Crystal	System	Functional	Remark	Result
AlGaN₂(010) [wurtzite (10-10)]/NiWO₄(010) interface	-	r2SCAN+rVV10 with HSE06 band edges	-	valence offset (film less substrate) 1.29 eV; conduction offset (film less substrate) 1.79 eV
Hg0.1875Zn0.8125S0.25Se0.75/Ge on Ge(110)	-	HSE06 with spin–orbit coupling	-	hole barrier from the first layer into the second -1.307 eV; calculated first layer's gap 1.835 eV; calculated second layer's gap 0.716 eV
IrSi on a Si(110) substrate, with segregated Bi	-	DFT-r2SCAN	-	interface energy 1.33 J/m²
ScAl₃N₄(010)/TiAl(101)	-	r2SCAN+rVV10	this method missed its lab check	static permittivity of the film's bulk crystal along the normal 9.08; electronic permittivity of the film's bulk crystal along the normal 4.82
amorphous SiO2/largely crystalline HfO2 with an oxide layer of 50% Rb and 50% Zr	-	r2SCAN with HSE06's opening	a learned potential made the glass	calculated slab gap 4.662 eV
NdS(100)/monoclinic ZrO₂(111)	-	r2SCAN+rVV10	this method failed a lab check: work of separation	work of separation 1.01 J/m²
YRh on a Si(111) substrate	-	DFT-r2SCAN	-	interface energy -0.52 J/m²
NiSb(0001)/trigonal La₂O₃(0001)	-	r2SCAN+rVV10	this method failed a lab check: work of separation	work of separation 2.18 J/m²
Ga substituting for Si at the PtSi(001)/Si(001) interface	0.84×10¹⁴ per cm²	DFT-r2SCAN	the Fermi level reaches a band edge; an idealized interface; this method failed its lab check	electron barrier 0.74 eV; hole barrier 0.04 eV
InGa₃N₄(010) [wurtzite (11-20)]/K₃As(10-10)	-	r2SCAN+rVV10	-	work of separation 1.00 J/m²; shortest distance across 2.64 Å; interface dipole 1.88 eV
Rh2Si on Si(001), with segregated Zn	-	DFT-r2SCAN	-	interface energy 0.33 J/m²
ML WSe₂ supported on VTe₂	-	r2SCAN+rVV10 with HSE06 band edges	this method failed a lab check: a barrier's change between two contacts, against spectra	electron barrier 1.314 eV; hole barrier 0.436 eV
a-Hf₀.₈P₀.₂O₁.₈N₀.₂/ML MoS₂ interface	-	dielectric-dependent PBE0	a learned potential made the glass; this method failed its lab check	calculated insulator gap 5.952 eV
Al(001) on SnO2(110) (rutile structure)	-	r2SCAN+rVV10	this method failed its lab check	work of separation 1.84 J/m²; work of adhesion (at most twice the metal's surface energy) 1.84 J/m²; contact angle 58 degrees
YH₂ on a ZnO(000-1) substrate	-	DFT-r2SCAN	-	interface energy -5.22 J/m²
Mo(110)/corundum-structured Al₂O₃(0001) stack	-	r2SCAN+rVV10	-	spacing 2.21 Å
Re(0001)/tetragonal zirconia-structured ZrO₂(101) stack	-	r2SCAN+rVV10	-	spacing 1.64 Å
K₂HgO₂(101)/Gd₂O₃(110) interface	-	r2SCAN+rVV10 with HSE06 band edges	4f levels left out	valence offset (film less substrate) -0.47 eV; conduction offset (film less substrate) -2.58 eV
ScNiBi(110)/As₂Se₃(010)	-	r2SCAN+rVV10	-	work of separation 1.20 J/m²; shortest distance across 2.35 Å; interface dipole -0.57 eV
AuSn(10-11)/Cu₂CdSiTe₄(001) interface	-	r2SCAN+rVV10 with HSE06 band edges	this method failed a lab check: a barrier's change between two metals on one substrate	electron barrier 0.31 eV; hole barrier 0.83 eV
LuSi on Si(001), with segregated In	-	DFT-r2SCAN	-	interface energy 1.15 J/m²
Mg₃Sb₂(0001)/Y₂S₃(10-1)	-	r2SCAN+rVV10	-	work of separation 0.66 J/m²; shortest distance across 2.47 Å; interface dipole 0.30 eV
crystalline Ta₃Re/a-Al₂O₃	-	r2SCAN with HSE06 band edges	a learned potential made the glass; doubtful	hole barrier 4.613 eV
interface of PbTiO₃ with LaLu₀.₇₅Al₀.₂₅O₃, (001) orientation, at the in-plane lattice constant of KTaO₃	-	a dielectric-dependent hybrid with spin–orbit coupling	-	hole barrier from the first layer into the second 0.343 eV; calculated first layer's gap 2.368 eV; calculated second layer's gap 6.352 eV
R-3m KNdS2(0001) on P21/m V2O5(001)	-	r2SCAN+rVV10 with HSE06 band edges	4f levels left out	valence offset (film less substrate) 2.18 eV; conduction offset (film less substrate) 2.41 eV
YN(100)/MgO(100) interface	-	r2SCAN+rVV10 with HSE06 band edges	-	valence offset (film less substrate) 3.17 eV; conduction offset (film less substrate) -2.46 eV
Mo0.25W0.75S2 on SnS	-	r2SCAN+rVV10 with HSE06 band edges	this method failed a lab check: barrier for holes	hole barrier from the lower sheet into the upper 0.777 eV
Mo₂C on a β-Ga₂O₃(001) substrate	-	DFT-r2SCAN	-	interface energy 1.90 J/m²
CoSn(10-10)/KCuO₂(110)	-	r2SCAN+rVV10	this method failed a lab check: work of separation	work of separation 0.60 J/m²
Pd₃Ir/a-ZrO₂	-	r2SCAN with HSE06 band edges	a learned potential made the glass; doubtful	hole barrier 3.097 eV
crystalline Pt/a-ZrO₂, with 2 interfacial O atoms per nm²	-	DFT-r2SCAN	a learned potential made the glass	work function of the parted electrode 6.311 eV; unrelaxed work of separation 1.872 J/m²
Dy on InAs(001)	-	DFT-r2SCAN	-	interface energy -3.32 J/m²